Calculated properties

With DFT-PBEsol, we obtain for a neutral Te vacancy (V_Te) (site 4 of 6) in Cd3MgTe6Zn2 in P3m1 (36-atom cell) a mean outward NN displacement Δr around the defect of -0.645 Å and a maximum host-atom displacement of 0.944 Å. With DFT-PBEsol, we obtain for a neutral Si vacancy (V_Si) (site 2 of 2) in α-N4Si3 (28-atom cell) a mean outward NN displacement Δr around the defect of 0.119 Å and a maximum host-atom displacement of 0.277 Å. With DFT-PBE, we obtain for a neutral S-on-Se antisite (site 4 of 5) in Cd6SSe5 in P3m1 (36-atom cell) a mean outward NN displacement Δr around the defect of -0.088 Å and a maximum host-atom displacement of 0.097 Å. Calculations on a neutral In-on-Ag antisite defect (In_Ag) in phi-AgIn2 in I4/mcm (24-atom cell) with DFT-PBE yield a mean outward NN displacement Δr around the defect of 0.076 Å and a maximum host-atom displacement of 0.093 Å. Calculations on a neutral Se-on-S antisite defect (Se_S) (site 4 of 4) in S4Se2W3 in P3m1 (36-atom cell) with PBE+D3(BJ) yield a mean outward NN displacement Δr around the defect of 0.029 Å and a maximum host-atom displacement of 0.032 Å. Calculations on a neutral W vacancy (V_W) in ordered Mo0.5W0.5O3 in P4mm (32-atom cell) with DFT-PBE yield a mean outward NN displacement Δr around the defect of 0.005 Å and a maximum host-atom displacement of 0.294 Å. With DFT-PBE, we obtain for a neutral Li vacancy (V_Li) (site 1 of 2) in Li2NbO6Ta in R3 (40-atom cell) a mean outward NN displacement Δr around the defect of 0.106 Å and a maximum host-atom displacement of 0.133 Å. With DFT-PBEsol, we obtain for a neutral Nb vacancy (V_Nb) (next to 3 C and 1 N) in CNNb2 in P3m1 (36-atom cell) a mean outward NN displacement Δr around the defect of 0.151 Å and a maximum host-atom displacement of 0.416 Å. Calculations on a neutral O vacancy (V_O) (site 1 of 4) in GeO8SiSn2 in Cmm2 (24-atom cell) with DFT-PBEsol (remark: doubtful: the result may have an error that comes from the set-up or the analysis) yield a mean outward NN displacement Δr around the defect of 0.222 Å. With DFT-PBEsol, we obtain for a neutral P vacancy (V_P) in ordered NiP0.5As0.5 in P3m1 (36-atom cell) a mean outward NN displacement Δr around the defect of 0.274 Å and a maximum host-atom displacement of 0.404 Å. Calculations on a neutral Sn vacancy (V_Sn) (site 1 of 2) in Ag3Cu3Sn2 in Pmm2 (under -0.75% of biaxial strain in the (100) plane (on the ordered crystal's own axes), 32-atom cell) with DFT (LDA) yield a mean outward NN displacement Δr around the defect of -0.041 Å and a maximum host-atom displacement of 0.352 Å. Calculations on a neutral In-on-Te antisite defect (In_Te) in InTe in Fm-3m (32-atom cell) with DFT-r2SCAN yield a mean outward NN displacement Δr around the defect of -0.070 Å and a maximum host-atom displacement of 0.070 Å. With DFT (LDA), we obtain for a neutral Mo vacancy (V_Mo) (site 2 of 2) in MoN in P6_3/mmc (32-atom cell) a mean outward NN displacement Δr around the defect of 0.008 Å and a maximum host-atom displacement of 0.091 Å. Calculations on a neutral C vacancy (V_C) (4-fold site) in Al3C3In in P-6m2 (28-atom cell) with DFT-r2SCAN yield a mean outward NN displacement Δr around the defect of 0.157 Å and a maximum host-atom displacement of 0.281 Å. Calculations on a neutral Sn vacancy (V_Sn) (site 2 of 2) in ordered Sn0.75Ge0.25O2 in Immm (24-atom cell) with DFT-PBE yield a mean outward NN displacement Δr around the defect of 0.065 Å and a maximum host-atom displacement of 0.114 Å. With DFT-PBEsol, we obtain for a neutral Ge-on-Te antisite defect (Ge_Te) in α-GeTe in R3m (under -1.5% of biaxial strain in the (0001) plane, 32-atom cell) a mean outward NN displacement Δr around the defect of -0.208 Å and a maximum host-atom displacement of 0.307 Å.